Q: What does HSE06 hybrid DFT give for the hafnium titanium nickel antimonide HfTi2Ni4Sb4 [Ama2, orthorhombic]?
A: The calculated smallest direct gap is 0.810 eV.

Q: What does HSEsol give for Al6Rh2IrCo2Ru [Pmm2, orthorhombic]?
A: The calculated band gap is 0.00 eV.

Q: What does PBE0 give for As2S3 [Pnma]?
A: The calculated smallest direct gap is 2.616 eV.
In experiments on As2S3 (phase not stated), the smallest direct gap is 2.8 eV (single crystal, absorption).

Task: estimate the PET-MAD-S 1.6 (machine-learned potential) result for Al3BNP3 [Cm, monoclinic] ((010) biaxial strain, ε = -2%).
Answer: energy relative to the unstrained cell 9.572 meV/atom and mean in-plane stress, positive in tension -5.043 GPa

Q: What does rVV10 give for the iron gallium oxide Fe2Ga2O5 [P-3m1, trigonal] (spin-paired calculation)?
A: The calculated band gap is 0.00 eV.

Q: What does DFT (PBEsol) give for intermetallic HfTa3W4 [P4/mmm, tetragonal]?
A: The density of states within about 0.2 eV of the Fermi level is 0.914 states/eV per atom.

Q: What does PET-OMat-S (machine-learned potential) give for CaMgRh2Si2 [P-3m1]?
A: The lowest optical phonon at the zone centre (negative if imaginary) is 126.0 cm⁻¹.

Q: What does SevenNet-0 (machine-learned potential) give for the indium aluminum selenide InAlSe2 [I-42d, tetragonal]?
A: The volume is 29.4 Å³ per atom.

Q: What does LAK give for the cadmium scandium aluminum oxide Cd2Sc3AlO8 [R-3m, rhombohedral] (cell parameters taken from Zn2Sc3AlO8)?
A: The calculated band gap is 3.74 eV.

Q: What does DFT (PBEsol) give for the lithium silver yttrium selenide Li3AgY4Se8 [P-3m1, trigonal]?
A: The volume is 22.6 Å³ per atom.

Q: What does rVV10 give for C6H6Ga2F2O4 [P-1, triclinic]?
A: The bulk modulus is 23 GPa.

Task: estimate the MACE-MPA-0 (machine-learned potential) result for Ti6CSb [R-3].
Answer: formation energy -0.41 eV per atom

Q: What does B1WC give for InScY2Na4S8 [C2/m, monoclinic]?
A: The calculated band gap is 2.17 eV.

Task: estimate the r2SCAN meta-GGA result for intermetallic Hf3ZrRu4 [Pmmm, orthorhombic].
Answer: density of states within about 0.4 eV of the Fermi level 0.253 states/eV per atom

Task: estimate the MGGAC result for the cesium gold mercury oxide CsAuHgO2 [Cmme, orthorhombic].
Answer: hole mass (harmonic mean over directions) 0.938 m_e

Task: estimate the PET-MAD-S 1.6 (machine-learned potential) result for VWCN [P3m1].
Answer: lowest optical phonon at the zone centre (negative if imaginary) 88.32 cm⁻¹